First-principles data

Compound, Symmetry, Case, observed, Method, Remark, Result
In4NAs3, P-4m2, "phosphorus replacing nitrogen, 1 out of 4", -, PBE0, "doubtful: the k-mesh, or the interpolation on it, may be too coarse", calculated largest eigenvalue gap in the neighborhood of the Fermi level 0.474 eV; calculated energy gap between occupied and unoccupied states 0.474 eV
Zn2CdRb2S4, C2/m, -, -, DFT-HSE06, -, calculated largest eigenvalue gap in the neighborhood of the Fermi level 2.913 eV; calculated energy gap between occupied and unoccupied states 2.913 eV
Na3Ba3SbBi2, P31m, "neutral oxygen in an interstitial position, simulation box of 27 atoms", -, B1WC, -, calculated largest eigenvalue gap in the neighborhood of the Fermi level 1.237 eV; calculated energy gap between occupied and unoccupied states 1.237 eV
AgAlGeSe4, I-4, "neutral Ge vacancy, 35-atom cell", undoped AgAlGeSe4 (phase not stated): band gap = 2.02 eV, ωB97X, -, calculated largest eigenvalue gap in the neighborhood of the Fermi level 6.594 eV; calculated energy gap between occupied and unoccupied states 6.594 eV
VAlO4, F-43m, "selenium replacing oxygen, 1 out of 16", -, MS0, -, calculated largest eigenvalue gap in the neighborhood of the Fermi level 2.587 eV; calculated energy gap between occupied and unoccupied states 2.587 eV
Na6S2O9, I4/mmm, "neutral sulfur vacancy, simulation box of 34 atoms", -, DFT-HSE06, -, calculated largest eigenvalue gap in the neighborhood of the Fermi level 2.522 eV; calculated energy gap between occupied and unoccupied states 2.522 eV; net spin magnetization integrated over the cell 6 μ_B; largest local magnetic moment (spin contribution) 1.290 μ_B
Cu2CdSiS4, Pmn21, "Ge substituting for S (site 2 of 3), 1 in 16", "undoped Cu2CdSiS4 (wurtz-stannite, Pmn21): band gap = 2.45 eV (300 K, indirect)", TASK, -, calculated largest eigenvalue gap in the neighborhood of the Fermi level 1.429 eV; calculated energy gap between occupied and unoccupied states 0.309 eV
BaAs2O6, C2/c, "bismuth replacing arsenic (6-fold site), 1 out of 8", -, HSEsol, -, calculated largest eigenvalue gap in the neighborhood of the Fermi level 3.857 eV; calculated energy gap between occupied and unoccupied states 3.857 eV